1. single Mo adatom at an A step (with a square microfacet) of Ti(0001): RPBE (remark: the same calculation in r2SCAN+rVV10 missed its lab check on metal adatoms; the adatom is metastable, as it's lower once it enters or rearranges the surface) E_ads(step foot) relative to the gas-phase atom (negative = exothermic) -5.041 eV
2. initially bare Mo(100), then modified (added N: 1.3 per nm²), recoil ejection of Mo from the surface, kick along the outward normal to the Mo atom, which has 9 Mo-Mo and 1 Mo-N bonds to the surface and lies 0.60 Å below the highest atom, 0.79 nm² cell at 0 K, one trajectory after a recoil of 6.792 eV: r²SCAN molecular dynamics restoring force on the molybdenum atom at t = 169.25 fs 0.52 eV/Å, restoring force on the molybdenum atom at t = 222.58 fs 0.28 eV/Å
3. amorphous multicomponent oxide with In, Ga and Zn cations in a mole ratio of 5:1:6, O atom (bonded to 2 In and 1 Zn; 3.56 Å from the defect) at interstitial H (charge +1; as a hydroxyl; nearest metals Ga at 2.4 Å, In at 2.6 Å, Zn at 2.9 Å, In at 3.1 Å and In at 3.2 Å): HSE06 on r²SCAN geometries (remark: such values missed their lab check; a learned potential made the glass) ¹⁷O quadrupolar coupling constant C_Q 4.92 MHz
4. wurtzite AlN (P63mc), Ga on Al's site next to Ge on Al's site, charge -1, atom: Ga with 4 N at 1.94 to 1.96 Å, part of the defect: PBEsol ΔSCF on r²SCAN geometries (remark: such values missed their lab check, which had only other elements) Ga 2p core-level binding energy shift relative to substitutional Ga on the Al site in charge state 0 -0.35 eV
5. bilayer of GaSe-type GaInS2 (S-In-Ga-S from the bottom) on HfSe2 in AbC CbbC stacking, stacking order: bottom → top, anions: uppercase, in-plane lattices: strained to match: rev-vdW-DF2 (remark: not checked against measurements; sensitive to the choice of valence shells) energy relative to AbC AccA stacking 74.60 meV per unit cell, vdW gap d_vdW (atomic plane to atomic plane) 3.612 Å
6. Ta(110) with 0.8×10¹⁴ F/cm² on its terrace, etch step *TaF4 + *F → TaF5(g) (the Ta is an adatom, and takes F from the terrace), surface area of 1.23 nm² per cell: r²SCAN+rVV10 (remark: not checked against measurements; a higher saddle may lie on the way; other bonds change too) barrier height 1.16 eV, energy barrier of the back reaction from the adsorbed products 0.77 eV, overall barrier including desorption (largest rise from any state to a later one) 3.65 eV
7. amorphous In-Ga-Zn oxide (In:Ga:Zn = 3:1:1), In atom (bonded to 5 O; 3.87 Å from the defect) at an O vacancy with one H 2.8 Å away (charge -1; as H on metal; the missing O was bonded to 3 In and 1 Ga; the metals nearest to the vacant site are Ga at 1.4 Å, In at 2.0 Å, In at 2.5 Å, In at 3.6 Å and Ga at 3.9 Å): LAK on r²SCAN geometries (remark: such values missed their lab check, which had only other elements; a learned potential made the glass; metals trap two of the electrons, and in HSE06 such forms are almost never as stable as charge +1) ¹¹⁵In quadrupolar coupling constant C_Q 324 MHz
8. wurtzite GaN (P63mc), Al on Ga's site next to Zn on Ga's site, charge 0, spin 1/2, about C1 symmetry, nucleus: Zn with 4 N at 1.98 to 2.24 Å, part of the defect, 2.24 Å from the atom with the most spin: r²SCAN on HSE06 geometries (remark: the isotropic part lacks core polarization) isotropic part of the zinc-67 hyperfine coupling -32.1 MHz, ⁶⁷Zn anisotropic hyperfine constant b (A∥ = a + 2b) 5.78 MHz
9. 5-atom Mn cluster on the bare ZrN(100) surface, unreacted on the surface: PBEsol (remark: the same calculation in r2SCAN+rVV10 missed its lab check) energy of the heaped or upright form relative to the flat-lying form -1.21 eV
10. HfO2 (Pca21), Co_Hf center: HSE06 (remark: the carriers may be the host's own; a charge may not be stable; a further charge may be stable; this method missed its lab check) maximum stable charge state 3 e
11. amorphous multicomponent oxide with In, Ga and Zn cations in a mole ratio of 5:1:3, O atom (bonded to 2 In, 1 Ga and 1 Zn; 2.47 Å from the defect) at an O vacancy with one H 3.0 Å away (charge -1; as H on metal; the missing O was bonded to 1 Ga and 2 Zn; the metals nearest to the vacant site are Ga at 1.6 Å, Zn at 1.7 Å, Zn at 2.0 Å, Zn at 3.0 Å and Zn at 3.2 Å): r²SCAN (remark: such values missed their lab check; a learned potential made the glass; it may ionize in a larger cell; metals trap two of the electrons, and in HSE06 such forms are almost never as stable as charge +1) ¹⁷O quadrupolar coupling constant C_Q -2.89 MHz, EFG tensor asymmetry 0.08
12. isolated slab of 6 cation layers cleaved from bulk rutile TiO2 (P42/mnm) along the (110) plane, 2×1 supercell, non-passivated, 1 Ta_Ti and 1 N_O in each 38 Å² cell, dopants placed in the outermost cation layer: r²SCAN+rVV10 (remark: not checked against measurements) ECN_av(Ta) 5.8, average nearest-neighbor bond length of Ta 1.971 Å, mean Bader charge q_B of tantalum 2.94 e, average number of cations coordinated to N 3, average nearest-neighbor bond length of N 1.910 Å, mean Bader charge q_B of nitrogen -1.34 e